- Heusler Rh2ZrSn: DFT-r2SCAN D_calc 10.12 g/cm^3, energy relative to competing phases 46 meV/atom, E_coh per atom 5.75 eV per atom, D(E_F) 0.82 per eV per atom
- Ba2IrPtGa2 (P-6m2), (10-13) surface: r²SCAN+rVV10 specific surface energy 0.89 J/m²
- Si: the Si(001) surface with 1 As, 1 P and 4 H added, structure 54b9f2: PBEsol E − E_start -0.48 eV
- TlLuTe2 (P-3m1), (0001) surface: r²SCAN+rVV10 ionisation energy 3.87 eV